Computed values

Within r²SCAN, Ni<sub>2</sub>BaSi<sub>2</sub> (No. 63) is found to have a width of hyperbolic range of 0.00 eV and a mean interband ε2 from 800 to 2500 nm of 19. Within r²SCAN, InCuSc (No. 187) is found to have a width of hyperbolic range of 0.11 eV and a mean interband ε2 from 800 to 2500 nm of 21. Ga<sub>8</sub>Ir<sub>3</sub>Sr<sub>3</sub> (No. 71) was studied in r²SCAN, where its width of hyperbolic range equals 0.00 eV and its mean interband ε2 from 800 to 2500 nm equals 33. Within r²SCAN, Nb<sub>4</sub>Zr (No. 12) is found to have a width of hyperbolic range of 0.00 eV and a mean interband ε2 from 800 to 2500 nm of 45. Ti<sub>3</sub>S<sub>4</sub> (No. 176) was studied in r²SCAN, where its width of hyperbolic range equals 0.00 eV and its mean interband ε2 from 800 to 2500 nm equals 26. Rh<sub>5</sub>Mg (No. 65) was studied in r²SCAN, where its width of hyperbolic range equals 0.00 eV and its mean interband ε2 from 800 to 2500 nm equals 92. Ni<sub>3</sub>As (No. 63) was studied in r²SCAN, where its width of hyperbolic range equals 0.00 eV and its mean interband ε2 from 800 to 2500 nm equals 50. Pt<sub>3</sub>SrGe (No. 129) was studied in r²SCAN, where its width of hyperbolic range equals 0.00 eV and its mean interband ε2 from 800 to 2500 nm equals 36. Sn<sub>3</sub>S (No. 25) was studied in r2SCAN+rVV10, where its width of hyperbolic range equals 0.00 eV and its mean interband ε2 from 800 to 2500 nm equals 30. Bi<sub>2</sub>InLa (No. 123) was studied in r2SCAN+rVV10, where its width of hyperbolic range equals 0.00 eV and its mean interband ε2 from 800 to 2500 nm equals 43. Within r²SCAN, In<sub>2</sub>Zn<sub>2</sub>Ba (No. 139) is found to have a width of hyperbolic range of 0.00 eV and a mean interband ε2 from 800 to 2500 nm of 21. Within r²SCAN, Sn<sub>4</sub>Pd<sub>3</sub>NiLa<sub>2</sub> (No. 115) is found to have a width of hyperbolic range of 0.00 eV and a mean interband ε2 from 800 to 2500 nm of 26.